Simulation summary

formula, symmetry, functional, result, measured
A-site-ordered perovskite YCu3Mn4O12, -, r2SCAN+U, max. atomic moment 2.87 Bohr magnetons; magnetisation μ0M 0.61 T; absolute DOS spin polarization at EF 100 %; min(E_non-FM) − EFM -51 meV per magnetic atom, saturation moment per atom 0.47 μB
orthorhombic CaVO3, Pnma, DFT (r2SCAN), max. atomic moment 0.81 Bohr magnetons; magnetisation μ0M 0.22 T, -